Simulation summary

At the r2SCAN+rVV10 level, C$_{2}$H$_{4}$ bound to hydroxylated monoclinic HfO$_{2}$($\bar{1}$11), areal OH densities: terminal 2.3/nm², bridging 2.3/nm² (molecular adsorption, coverage 0.76 nm⁻²) shows a shortest bond length between an C atom of the adsorbate and an Hf atom of the surface of 3.04 Å, a largest adsorption-induced change in C-C bond length of 0.007 Å and a maximum adsorption-induced C–H bond length change of -0.002 Å.